PBEsol gives LaYO3 (P3m1) (+3% biaxial strain in the (0001) plane) a strain normal to the (0001) plane of -3.637 %.
PBEsol gives trigonal ordered In₀.₅Ga₀.₂₅Al₀.₂₅Sb (P3m1) (+1.2% biaxial strain in the (0001) plane) a strain normal to the (0001) plane of -0.647 %.
PBEsol gives Ge3SiO8 (R-3) (-1.2% biaxial strain in the (0001) plane) a strain normal to the (0001) plane of 0.709 %.
PBEsol predicts that In2GaAlO6 (R3) (+1.2% biaxial strain in the (0001) plane) has a strain normal to the (0001) plane of -1.033 %.
PBEsol gives NaGdSSe (R3m) (-3% biaxial strain in the (0001) plane) a strain normal to the (0001) plane of 2.425 %.
r2SCAN gives trigonal Al₃P₂As (P3̄m1) (+2% biaxial strain in the (0001) plane) a strain normal to the (0001) plane of -1.427 %.
PBEsol gives rhombohedral ordered Ga₀.₅Al₀.₅P (R3m) (+4.5% biaxial strain in the (0001) plane) a strain normal to the (0001) plane of -2.106 %.
PBE predicts that rhombohedral ordered Cd₀.₅Zn₀.₅Te (R3m) (-1% biaxial strain in the (0001) plane) has a strain normal to the (0001) plane of 0.689 %.
PBEsol predicts that hexagonal YbC₆ (P6₃/mmc) (-1.5% biaxial strain in the (0001) plane) has a strain normal to the (0001) plane of 1.317 %.
PBE predicts that rhombohedral Ru₃Co₂Ga₅ (R3̄m) (+3% biaxial strain in the (0001) plane) has a strain normal to the (0001) plane of -2.038 %.
PBE predicts that HfTiC (R3m) (-1% biaxial strain in the (0001) plane) has a strain normal to the (0001) plane of 0.622 %.
PBE+D3(BJ) gives β-TiBr3 (P63/mcm) (+2.4% biaxial strain in the (0001) plane) a strain normal to the (0001) plane of -0.288 %.
PBE predicts that Sc2AlGaO6 (R3) (+1.2% biaxial strain in the (0001) plane) has a strain normal to the (0001) plane of -0.920 %.
PBE+D3(BJ) gives trigonal TiS₂ (P3̄m1) (+1.5% biaxial strain in the (0001) plane) a strain normal to the (0001) plane of -0.566 %.
PBE gives rhombohedral ordered Mg₀.₅Zn₀.₅O (R3̄m) (-2% biaxial strain in the (0001) plane) a strain normal to the (0001) plane of 1.151 %.
PBEsol gives rhombohedral La₃ScO₆ (R3) (+1.6% biaxial strain in the (0001) plane) a strain normal to the (0001) plane of -1.278 %.
PBEsol gives 24R-SiC (+0.75% biaxial strain in the (0001) plane) a strain normal to the (0001) plane of -0.156 %.
LDA gives trigonal SnGe₆Pb (P3m1) (+1.5% biaxial strain in the (0001) plane) a strain normal to the (0001) plane of -0.809 %.
PBEsol predicts that trigonal ordered Na₀.₅Li₂.₅P (P3m1) (-1% biaxial strain in the (0001) plane) has a strain normal to the (0001) plane of 0.534 %.
PBEsol gives rhombohedral ordered Hg₀.₈Zn₀.₂Se (R3m) (-1% biaxial strain in the (0001) plane) a strain normal to the (0001) plane of 0.874 %.
PBEsol predicts that trigonal Ti₃Ta₂NbC₆ (P3m1) (+0.8% biaxial strain in the (0001) plane) has a strain normal to the (0001) plane of -0.506 %.
PBE gives wurtzite CdSe (P6₃mc) (-1.2% biaxial strain in the (0001) plane) a strain normal to the (0001) plane of 1.024 %.
PBE predicts that CaBi2SnO6 (R-3) (+1.5% biaxial strain in the (0001) plane) has a strain normal to the (0001) plane of -0.546 %.
rev-vdW-DF2 predicts that hexagonal NbMoTe₄ (P6̄m2) (+3.6% biaxial strain in the (0001) plane) has a strain normal to the (0001) plane of -1.753 %.